We ran r²SCAN-D4/SMD//B3LYP-D4 on Si–N bond cleavage in SiF3-NHSi(OH)3 (silicon nitride cluster model) via acid hydrolysis with aqueous H3O⁺ (3 additional explicit H₂O, etchant at 1 mol L⁻¹, associative reaction path) (remark: this method missed its lab check) and found that its Gibbs free energy of the reactant complex relative to the separated reactants at 25 °C is 25.6 kJ mol⁻¹, its Gibbs free energy of the first transition state (Si-O bond formation) relative to the separated reactants at 25 °C is 49.9 kJ mol⁻¹, its ΔG for forming the first intermediate, an adduct, from the separate reactants at 25 °C is 38.7 kJ mol⁻¹, its Gibbs free energy of the second transition state (H transfer) relative to the separated reactants at 25 °C is 43.7 kJ mol⁻¹, its relative free energy at 25 °C of the adduct formed as the second intermediate, with the sum of the isolated reactants set to zero is 47.9 kJ mol⁻¹ and its ΔG(separated reactants → H-transfer TS3) at 25 °C is 42.0 kJ mol⁻¹.
We ran r²SCAN-D4/SMD//B3LYP-D4 on the aqueous hydrolysis of the germanium model compound GeH2(GeH3)-GeH3 at the Ge-Ge bond (extra explicit H2O: 6, medium: pure water, mechanism: direct with no adduct) (remark: this method missed its lab check) and found that its Gibbs free energy of the reactant complex relative to the separated reactants at 25 °C is 20.6 kJ mol⁻¹, its relative Gibbs energy ΔG of the intermediate (bond cleaved, incoming group bound to the central atom, 25 °C, separated reactants as zero) is 149.8 kJ mol⁻¹ and its free energy of the product complex with respect to the isolated reactants at 25 °C is 41.1 kJ mol⁻¹.
We ran ωB97M-V/C-PCM//B3LYP-D4 on the aqueous VO(OH)2-OVO(OH)2 + F⁻ reaction (V–O cleavage, V2O5 cluster model) (1 M etchant, 3 more waters treated explicitly, bond from the metal to the incoming group forms first) (remark: this method missed its lab check; a structure keeps a stray imaginary mode; includes the metal's uptake of water; the metal may hold too few waters; forms with a further bridge, which can be much lower, were left out) and found that its Gibbs free energy of the reactant complex relative to the separated reactants at 25 °C is -8.7 kJ mol⁻¹.
When the aqueous cleavage of the Mo-O bond of MoO2(OH)-OMoO2OH (a cluster model of MoO3) by H3PO4 (4 further explicit waters, etchant at 1 mol/L, a path on which the metal first binds the new group) is calculated with PBE0-D3(BJ)/SMD//B3LYP-D4 (remark: this method missed its lab check; includes the metal's uptake of water; the metal may hold too few waters; forms with a further bridge, which can be much lower, were left out), the Gibbs free energy of the reactant complex relative to the separated reactants at 25 °C is -20.3 kJ mol⁻¹, the Gibbs free energy of the first transition state (Mo-O bond formation) relative to the separated reactants at 25 °C is -10.7 kJ mol⁻¹, the Gibbs free energy of the first intermediate (bond intact, new non-water ligand on the metal) relative to the separated reactants at 25 °C is -18.7 kJ mol⁻¹, the Gibbs free energy of the second transition state (H transfer) relative to the separated reactants at 25 °C is 11.2 kJ mol⁻¹, the relative free energy of the bond-intact second intermediate bearing a new non-aqua ligand on the metal (25 °C, sum of isolated reactants set to zero) is 3.7 kJ mol⁻¹ and the relative Gibbs energy of TS3 (Mo-O scission, 25 °C, separated reactants = 0) is 19.2 kJ mol⁻¹.
We ran r²SCAN-D4/SMD//B3LYP-D4 on the aqueous oxidation of the Si-Si bond of SiF-Si at a corner of a ten-atom cage cut from silicon and capped with H, as on a (111) face (a cluster model of silicon) by H2SO5 (3 additional explicit water molecules, 1 M preassociated etchant, single-step oxidation) (remark: this method missed its lab check) and found that its Gibbs free energy of the reactant complex relative to the separated reactants at 25 °C is 25.2 kJ mol⁻¹, its Gibbs energy of the transition state relative to the separated reactants (2 Si-O bonds form, Si-Si breaks, O-O breaks and 2 H transfers, 25 °C) is 75.2 kJ mol⁻¹ and its free energy of the product complex with respect to the isolated reactants at 25 °C is -459.0 kJ mol⁻¹.
We ran r²SCAN-D4/SMD//B3LYP-D4 on the aqueous scission of the silicon–germanium bond in SiH(GeH3)2-GeH3 (a molecular model for SiGe) by HF in the presence of H3O⁺ (3 additional explicit water molecules, 1 M preassociated etchant, direct pathway without adduct formation) (remark: this method missed its lab check) and found that its Gibbs free energy of the reactant complex relative to the separated reactants at 25 °C is 32.6 kJ mol⁻¹, its ΔG‡ relative to separated reactants (Si–F forming, Si–Ge breaking, 3 H transfers, 25 °C) is 138.6 kJ mol⁻¹ and its free energy of the product complex with respect to the isolated reactants at 25 °C is -19.3 kJ mol⁻¹.
When the aqueous oxidation of the Si-B bond of Si(OH)3-BH3⁻ (a cluster model of boron-doped silicon) by HO2⁻ (3 additional explicit water molecules, 1 M etchant, single-step oxidation) is calculated with DLPNO-CCSD(T)/CBS//B3LYP-D4 plus ωB97M-V/SMD solvation (remark: this method missed its lab check; continuum solvation is poor at so high a charge), the Gibbs free energy of the reactant complex relative to the separated reactants at 25 °C is 18.5 kJ mol⁻¹, the ΔG‡ relative to separated reactants for Si-O bond formation, B-O bond formation, Si-B bond breaking, O-O bond breaking and H transfer, 25 °C is 68.8 kJ mol⁻¹ and the free energy of the product complex with respect to the isolated reactants at 25 °C is -495.4 kJ mol⁻¹.
We ran r²SCAN-D4/SMD//B3LYP-D4 on Si-Si bond scission by HF(aq) in SiF3-Si(SiH3)2GeH3 (a molecular model of SiGe) (3 additional explicit H₂O, etchant at 1 mol L⁻¹, associative reaction path) (remark: this method missed its lab check) and found that its Gibbs free energy of the reactant complex relative to the separated reactants at 25 °C is 25.8 kJ mol⁻¹, its ΔG for forming the first intermediate, an adduct, from the separate reactants at 25 °C is 4.1 kJ mol⁻¹, its relative free energy of TS2 at 25 °C (Si-O bond formation, separated reactants taken as zero) is 46.4 kJ mol⁻¹, its relative free energy at 25 °C of the adduct formed as the second intermediate, with the sum of the isolated reactants set to zero is 29.2 kJ mol⁻¹, its Gibbs energy of the third transition state relative to the separated reactants (Si-Si breaks and H transfer, 25 °C) is 82.4 kJ/mol and its free energy of the product complex with respect to the isolated reactants at 25 °C is -81.7 kJ mol⁻¹.
We ran ωB97M-V/SMD//B3LYP-D4 on the reaction of the SiGe model cluster SiH2(OH)-GeH3 with OH⁻ and N(CH3)4⁺ in water that breaks the Si–Ge bond (associative mechanism, 3 additional explicit waters, preformed etchant complex at 1 mol/L) (remark: this method missed its lab check) and found that its Gibbs free energy of the reactant complex relative to the separated reactants at 25 °C is -23.1 kJ mol⁻¹, its Gibbs free energy difference ΔG at 25 °C of transition state 1 (Si-O formation accompanied by H transfer) with respect to the sum of the isolated reactants is 27.4 kJ mol⁻¹, its ΔG for forming the first intermediate, an adduct, from the separate reactants at 25 °C is -5.4 kJ mol⁻¹, its G_rel(TS2) at 25 °C (Si–Ge bond rupture, isolated reactants = 0) is -4.0 kJ mol⁻¹, its Gibbs free energy change at 25 °C from the separated reactants to the second intermediate, with the bond broken and a new group bonded to the central atom is -44.4 kJ mol⁻¹ and its ΔG(separated reactants → H-transfer TS3) at 25 °C is -25.2 kJ mol⁻¹.
When aqueous OH⁻ attack on the Si-H bond of Si(SiH3)(OH)2-H, a cluster model of silicon, in the presence of N(CH3)4⁺ (associative mechanism, 3 additional explicit waters, preformed etchant complex at 1 mol/L) is calculated with PBE0-D3(BJ)/SMD//B3LYP-D4 (remark: this method missed its lab check), the Gibbs free energy of the reactant complex relative to the separated reactants at 25 °C is -18.8 kJ mol⁻¹, the ΔG_IM relative to the sum of the isolated reactants (adduct intermediate, T = 25 °C) is 6.5 kJ mol⁻¹, the G_rel of the second TS (Si–H bond rupture with H transfer, 25 °C, zero at the isolated reactants) is 26.6 kJ mol⁻¹ and the free energy of the product complex with respect to the isolated reactants at 25 °C is -101.1 kJ mol⁻¹.
When the aqueous cleavage of the Si-H bond of SiH2(CH3)-H (a cluster model of hydrogen-rich SiC or SiCO) by F⁻ (3 additional explicit H₂O, etchant at 1 mol L⁻¹, associative reaction path) is calculated with DLPNO-CCSD(T)/CBS//B3LYP-D4 plus ωB97M-V/SMD solvation (remark: this method missed its lab check), the Gibbs free energy of the reactant complex relative to the separated reactants at 25 °C is 32.1 kJ mol⁻¹, the Gibbs free energy of the first transition state (Si-F bond formation) relative to the separated reactants at 25 °C is 80.7 kJ mol⁻¹, the ΔG_IM relative to the sum of the isolated reactants (adduct intermediate, T = 25 °C) is 71.5 kJ mol⁻¹, the G_rel of the second TS (Si–H bond rupture with H transfer, 25 °C, zero at the isolated reactants) is 116.3 kJ mol⁻¹ and the free energy of the product complex with respect to the isolated reactants at 25 °C is -13.6 kJ mol⁻¹.
When the aqueous oxidation of the Si-H bond of SiH(SiH3)2-H (a cluster model of silicon) by HO2⁻ (2 further explicit waters, etchant at 1 mol/L, multistep oxidation) is calculated with DLPNO-CCSD(T)/CBS//B3LYP-D4 plus ωB97M-V/SMD solvation (remark: this method missed its lab check), the Gibbs free energy of the reactant complex relative to the separated reactants at 25 °C is 32.2 kJ mol⁻¹, the Gibbs free energy of the first transition state (Si-O bond formation) relative to the separated reactants at 25 °C is 37.8 kJ mol⁻¹, the ΔG_IM relative to the sum of the isolated reactants (adduct intermediate, T = 25 °C) is 33.1 kJ mol⁻¹, the Gibbs free energy change from the separate reactants to transition state 2 (O–H bond formation, Si–H and O–O bond rupture, H transfer) at 25 °C is 73.9 kJ mol⁻¹ and the free energy of the product complex with respect to the isolated reactants at 25 °C is -421.6 kJ mol⁻¹.
When the reaction in water in which H2O2, acting with NH3, oxidizes the Si–Ge bond of SiH2(OH)-GeH3 (a molecular model of SiGe) (stepwise oxidation by 1 molar preassociated etchant with 3 added explicit waters) is calculated with ωB97M-V/SMD//B3LYP-D4 (remark: this method missed its lab check), the Gibbs free energy of the reactant complex relative to the separated reactants at 25 °C is 20.8 kJ mol⁻¹, the Gibbs free energy difference ΔG at 25 °C of transition state 1 (Si-O formation accompanied by H transfer) with respect to the sum of the isolated reactants is 34.9 kJ mol⁻¹, the ΔG_IM relative to the sum of the isolated reactants (adduct intermediate, T = 25 °C) is 21.4 kJ mol⁻¹, the G(TS2) − G(separated reactants) at 25 °C (TS2: Ge–O formation, Si–Ge and O–O cleavage, H transfer) is 45.6 kJ mol⁻¹ and the free energy of the product complex with respect to the isolated reactants at 25 °C is -437.6 kJ mol⁻¹.
We ran ωB97M-V/SMD//B3LYP-D4 on neutral Si–O bond hydrolysis in Si(OH)2F–OSi(OH)3 (SiO2 cluster model) in water (4 additional explicit water molecules, pure water, associative mechanism) (remark: this method missed its lab check) and found that its Gibbs free energy of the reactant complex relative to the separated reactants at 25 °C is 4.5 kJ mol⁻¹, its Gibbs free energy of the first transition state (Si-O bond formation) relative to the separated reactants at 25 °C is 33.3 kJ mol⁻¹, its ΔG for forming the first intermediate, an adduct, from the separate reactants at 25 °C is 30.9 kJ mol⁻¹, its Gibbs free energy of the second transition state (H transfer) relative to the separated reactants at 25 °C is 44.2 kJ mol⁻¹, its relative free energy at 25 °C of the adduct formed as the second intermediate, with the sum of the isolated reactants set to zero is 43.9 kJ mol⁻¹ and its ΔG(separated reactants → H-transfer TS3) at 25 °C is 50.3 kJ mol⁻¹.
We ran ωB97M-V/SMD//B3LYP-D4 on breaking of the Si-Si bond in the anionic cluster Si(OH)3-SiH2BH3⁻ by OH⁻ in water (B-doped silicon modelled as a cluster) (3 additional explicit H₂O, etchant at 1 mol L⁻¹, associative reaction path) (remark: this method missed its lab check; continuum solvation is poor at so high a charge) and found that its Gibbs free energy of the reactant complex relative to the separated reactants at 25 °C is -2.6 kJ mol⁻¹, its Gibbs free energy of the first transition state (Si-O bond formation) relative to the separated reactants at 25 °C is 49.9 kJ mol⁻¹, its ΔG_IM relative to the sum of the isolated reactants (adduct intermediate, T = 25 °C) is 37.2 kJ mol⁻¹, its ΔG(TS2) vs. separated reactants (Si-Si breaks, H transfer, 25 °C) is 77.9 kJ mol⁻¹ and its free energy of the product complex with respect to the isolated reactants at 25 °C is -120.1 kJ mol⁻¹.
We ran PBE0-D3(BJ)/SMD//B3LYP-D4 on the aqueous oxidation of the Si-Si bond of SiHF-Si on an edge of a ten-atom cage cut from silicon and capped with H, as on a (100) face (a cluster model of silicon) by H2O2 with HCl (3 further explicit waters, etchant at 1 mol/L, its parts already together, one-step oxidation) (remark: this method missed its lab check) and found that its Gibbs free energy of the reactant complex relative to the separated reactants at 25 °C is 28.2 kJ mol⁻¹, its Gibbs energy of the transition state relative to the separated reactants (3 Si-O bonds form, Si-Si breaks, O-O breaks and 2 H transfers, 25 °C) is 83.5 kJ mol⁻¹ and its free energy of the product complex with respect to the isolated reactants at 25 °C is -457.1 kJ mol⁻¹.